Computed values

According to SevenNet-l3i5 (machine-learned potential), SnSiO4 [C2] has an atomic volume of 19.2 A^3/atom.